Computed values

compound; system; functional; shortest Zn-Zn distance within the cluster [Å]; shortest distance to a surface Ge atom [Å]; net Bader charge on the cluster [e]; net Hirshfeld spin moment on the cluster [μB]; adhesion energy against the free cluster frozen in this shape (positive if bound) [eV]
Zn_5 on clean Ge(100)-p(2×2) with buckled dimers; most stable flat-lying geometry; r²SCAN+rVV10; 2.40; 2.45; 1.03; 0.0; 7.46